Computed values

Calculations on a neutral Ge interstitial in GeFCl [P1] (36-atom cell, from the pure elements) with r²SCAN+rVV10 (remark: doubtful: it includes the strain energy of another functional's geometry) yield a formation energy of 2.0 eV. With DSH, we obtain for hexagonal boron nitride a theoretical widest gap near the Fermi level of 6.688 eV and a theoretical gap between filled and empty levels of 6.688 eV. When it is measured, the band gap is 5.95 eV (hexagonal, single crystal, direct). With revTPSS, we obtain for a neutral As_i center in AuAsTe [Pnma, #62] (24-atom host supercell) a density of states within about 0.4 eV of the Fermi level of 0.316 states/eV per atom. With TASK, we obtain for the (101) surface of Y4ScS4 [I4/m] (9.1 Å film) a density of states within about 0.2 eV of the Fermi level of 0.520 states/eV per atom. With WC, we obtain for a (001)-oriented surface of Bi2In3La [C2/c, #15] (4.6 Å thick film) an ionization energy of 4.0 eV. With HSEsol, we obtain for a (010)-oriented surface of GaIn2Ba [Amm2, #38] (12.6 Å thick film) (remark: doubtful: it includes the strain energy of another functional's geometry) a surface energy of 0.5 J/m². With BLYP, we obtain for a (110)-oriented surface of La2O [P4/mmm, #123] (12.8 Å thick film) (remark: doubtful: it includes the strain energy of another functional's geometry) a surface energy of 0.5 J/m². With HSE, we obtain for a neutral V_Pb center (next to 3 S and 3 Se) in Pb5S2Se3 [C2/m, #12] (vs. pure elements, 30 atoms/cell) (remark: doubtful: it includes the strain energy of another functional's geometry) a formation energy of 2.6 eV. Calculations on an Y_Pt center in A15 PtNb3 [Pm-3n, #223] (1 out of 8) with r²SCAN yield a density of states within about 0.4 eV of the Fermi level of 0.993 states/eV per atom. Calculations on a (100)-oriented surface of Al2Zn2Ca [I4/mmm, #139] (4.1 Å thick film) with GGA-PBEsol yield a density of states within about 0.2 eV of the Fermi level of 0.780 states/eV per atom. With BEEF-vdW, we obtain for InZnCaBa [F-43m, #216] (remark: doubtful: it includes the strain energy of another functional's geometry) a formation energy of -0.3 eV per atom. With EV93, we obtain for SnPb2STe2 [I4/mmm, #139] (remark: doubtful: the cells may differ in a second way, such as a distortion that only some of them made, so their differences needn't come from the stated change) a theoretical band gap of 0.5 eV.